Computed values

Crystal & Symmetry & System & Method & Remark & Mean electron effective mass [electron masses] & lab value \\
\hline
cubic diamond (C) & - & biaxially strained by +2% in the (001) plane, cell otherwise fixed & revPBE & - & 0.40 & unstrained C (diamond, Fd-3m): electron mass 0.386 m_e (single crystal, conductivity, time-resolved cyclotron resonance) \\
zinc-blende CdTe & #216 & -3% axial strain in the [001] direction & PBEsol & - & 0.05 & unstrained CdTe (F-43m): electron mass 0.11 m_e (density-of-states) \\
Pb2MgSe2Te & I4/mmm & - & r2SCAN & - & 0.20 & - \\
HgNa$_2$Se$_2$ & #139 & - & mBJ & - & 0.43 & - \\
ordered Ga$_{0.5}$Al$_{0.5}$P & #115 & biaxial ε$_∥$ = +1.2%, (110) plane & r2SCAN & - & 0.35 & - \\
cubic BiK$_3$ & - & - & PBEsol+D3(BJ) & doubtful: the gap is so narrow that the bands may be inverted & 0.04 & - \\
rock-salt SrO & - & biaxial ε$_∥$ = +1%, (111) plane & PBEsol+D3 & - & 0.49 & unstrained SrO (Fm-3m): electron mass 0.77 m_e (polaron, Hall mobility) \\
Al$_3$PAs$_2$ & #119 & - & r²SCAN+D3(BJ) & doubtful & 0.32 & - \\
B$_2$AsSb & #160 & +1.5% axial strain in the [0001] direction & mBJ & - & 0.32 & - \\
tetragonal BaO$_2$ & - & - & WC & - & 0.56 & - \\
beta-SiC & - & pressure: 3 GPa & PBEsol & - & 0.29 & SiC (zincblende, F-43m) at ambient pressure: electron mass 0.31 m_e \\
fluorite CaF$_2$ & - & biaxial ε$_∥$ = -1%, (111) plane & GLLB-SC & - & 0.62 & - \\
B$_2$NP & #122 & biaxial ε$_∥$ = +0.5%, (110) plane & PBEsol & - & 0.34 & - \\
antifluorite Na$_2$Te & - & - & PBEsol & - & 0.21 & - \\
O3-RhNaO$_2$ & - & biaxial ε$_∥$ = -1.5%, (0001) plane & WC & - & 0.81 & - \\
CuAu-ordered GaAlN2 & P-4m2 & - & LDA & - & 0.28 & - \\